At the rev-vdW-DF2 level, Mo$_{3}$TaSe$_{6}$Te$_{2}$ (space group Cm) (-1% axial strain in the [100] direction) shows a density of states within about 0.4 eV of the Fermi level of 0.371 states/eV per atom.
According to DFT (PBEsol), GaMnZr$_{2}$Hf$_{3}$Sb$_{2}$ (space group Amm2) (in the ferromagnetic phase) has a density of states within about 0.4 eV of the Fermi level of 0.606 states/eV per atom, a spin polarisation near the Fermi level of 15.62 % and a largest spin moment on one atom of 3.643 μB.
At the PBEsol+D3(BJ) level, BaPb3 (space group R-3m) (+2.25% uniaxial strain along [0001]) shows a density of states within about 0.4 eV of the Fermi level of 0.513 states/eV per atom.
According to BEEF-vdW, NiSi2P3 (space group Cm) (Imm2 order) has a density of states within about 0.4 eV of the Fermi level of 0.290 states/eV per atom.
According to DFT (PBEsol), NbPd6Cu (space group Cmmm) (P4/mmm order) has a density of states within about 0.4 eV of the Fermi level of 0.771 states/eV per atom.
At the OFR2 level, Fe5Co3B8 (space group Cm) (remark: doubtful: the average over energy may be far from the value at the Fermi level itself, and can even change the other way) shows a density of states within about 0.4 eV of the Fermi level of 0.607 states/eV per atom.
According to DFT (r2SCAN), NiCo$_{3}$Rh$_{8}$Mo$_{4}$ (space group Cm) (+1% (010) biaxial strain) has a density of states within about 0.4 eV of the Fermi level of 0.715 states/eV per atom, a spin polarisation near the Fermi level of -1.98 % and a largest spin moment on one atom of 1.693 μB.
According to DFT (r2SCAN), Hf$_{4}$CO$_{2}$N (space group P4/mmm) (constrained to the Ti$_{4}$CO$_{2}$N lattice) has a density of states within about 0.4 eV of the Fermi level of 0.269 states/eV per atom.
According to DFT (PBEsol), Sn$_{2}$Au$_{3}$Co$_{3}$ (space group Pm) (+2% axial strain in the [010] direction) has a density of states within about 0.4 eV of the Fermi level of 1.006 states/eV per atom, a largest spin moment on one atom of 1.202 μB, an energy relative to the unstrained cell of 1.813 meV/atom and a uniaxial stress, positive in tension of 1.840 GPa.
According to optPBE-vdW, WO$_{2}$ (space group I4$_{1}$/a) has a density of states within about 0.4 eV of the Fermi level of 0.229 states/eV per atom.
According to DFT (PBEsol), NiP (space group Cmcm) has a density of states within about 0.4 eV of the Fermi level of 0.470 states/eV per atom.
According to DFT (LDA), SnMo$_{4}$S$_{6}$Se$_{4}$ (space group P3m1) (pressure: 0.5 GPa) has a density of states within about 0.4 eV of the Fermi level of 0.511 states/eV per atom.
According to DFT (PBEsol), SrMgZnSi2 (space group I-4m2) has a density of states within about 0.4 eV of the Fermi level of 0.297 states/eV per atom.
According to TM, Ni$_{6}$MnFe$_{5}$ (space group Immm) has a density of states within about 0.4 eV of the Fermi level of 0.829 states/eV per atom, a spin polarisation near the Fermi level of -13.52 % and a largest spin moment on one atom of 2.882 μB.
At the DFT (r2SCAN) level, Ag$_{3}$Ba$_{2}$YO$_{6}$ (space group P4/mmm) (remark: doubtful) shows a density of states within about 0.4 eV of the Fermi level of 0.110 states/eV per atom.
According to DFT (PBEsol), ordered Hf$_{0.5}$Ti$_{0.5}$Ag$_{5}$ (space group I4/mmm) (-0.5% axial strain in the [001] direction) has a density of states within about 0.4 eV of the Fermi level of 0.557 states/eV per atom, an energy relative to the unstrained cell of 0.075 meV/atom and a uniaxial stress, positive in tension of -0.340 GPa.
According to v2-sregTM, Au$_{4}$CrTa$_{7}$ (space group I4mm) has a density of states within about 0.4 eV of the Fermi level of 0.604 states/eV per atom.
At the DFT (PBEsol) level, CuS (space group P3m1) shows a density of states within about 0.4 eV of the Fermi level of 0.766 states/eV per atom.
According to rev-vdW-DF2, In8Se3 (space group R-3m) has a density of states within about 0.4 eV of the Fermi level of 0.424 states/eV per atom.
At the BEEF-vdW level, Fe$_{3}$U$_{2}$Si (space group P6$_{3}$/mmc) (remark: doubtful: a missing or small moment may come from starting with too little spin, or none) shows a density of states within about 0.4 eV of the Fermi level of 1.562 states/eV per atom.
At the DFT (LDA) level, CdLiCsF$_{6}$ (space group P$\bar{3}$1c) shows a density of states within about 0.4 eV of the Fermi level of 0.897 states/eV per atom.
At the DFT (LDA) level, Mo3RuIrPt (space group Amm2) shows a density of states within about 0.4 eV of the Fermi level of 0.798 states/eV per atom.
At the SOGGA level, Sn2V2SSe7 (space group P3m1) (on the lattice of Ti2V2SSe7) shows a density of states within about 0.4 eV of the Fermi level of 0.557 states/eV per atom, a spin polarisation near the Fermi level of -11.93 % and a largest spin moment on one atom of 0.820 μB.
According to r2SCAN+rVV10, B2NSb (space group P3m1) has a density of states within about 0.4 eV of the Fermi level of 0.208 states/eV per atom.
At the DFT (PBEsol) level, TiTa$_{3}$O$_{8}$ (space group I$\bar{4}$2m) shows a density of states within about 0.4 eV of the Fermi level of 0.611 states/eV per atom, a spin polarisation near the Fermi level of 65.59 % and a largest spin moment on one atom of 0.991 μB.
According to BLYP, Rh$_{5}$Hf$_{3}$ (space group Pbam) has a density of states within about 0.4 eV of the Fermi level of 0.480 states/eV per atom.
According to hybrid DFT (HSE06), HfSc$_{5}$N$_{5}$ (space group C2/m) (pressure: 3 GPa) has a density of states within about 0.4 eV of the Fermi level of 0.226 states/eV per atom.
According to r2SCAN+rVV10, ordered TiSe$_{1.2}$Te$_{0.8}$ (space group P$\bar{3}$m1) has a density of states within about 0.4 eV of the Fermi level of 0.421 states/eV per atom, a shear modulus (Hill average) of 21.51 GPa, a Young's modulus (Hill average) of 53.09 GPa, an elastic constant C11 of 99.09 GPa, an elastic constant C12 of 24.40 GPa and an elastic constant C13 of 12.84 GPa.
According to DFT (r2SCAN), In$_{2}$ZrHf$_{3}$C$_{2}$ (space group P$\bar{3}$m1) (P$\bar{3}$m1-type order, 0% pairs of dissimilar atoms) has a density of states within about 0.4 eV of the Fermi level of 0.275 states/eV per atom and an energy relative to the P3m1 order of 1.141 meV/atom.
According to DFT (PBEsol), Ni$_{2}$CuPtFe (space group Pm) (Pm-type order, 43% pairs of dissimilar atoms) has a density of states within about 0.4 eV of the Fermi level of 1.130 states/eV per atom, a spin polarisation near the Fermi level of -42.72 %, a largest spin moment on one atom of 2.699 μB and an energy relative to the Pm order with 47% unlike pairs of -1.192 meV/atom.
As measured, MnPt (P4/mmm) has an ordered moment of 4.3 μB (tetragonal, for Mn, 290 K). According to HISS, MnPt (space group P4/mmm) (remark: doubtful: the run may have ended in a false, metastable or unconverged electronic or spin state) has a density of states within about 0.4 eV of the Fermi level of 0.224 states/eV per atom and a largest spin moment on one atom of 4.504 μB.
According to DFT (PBEsol), AgCuTiF$_{8}$ (space group P3m1) (pressure: 16 GPa) (remark: doubtful) has a density of states within about 0.4 eV of the Fermi level of 0.538 states/eV per atom and a largest spin moment on one atom of 0.153 μB.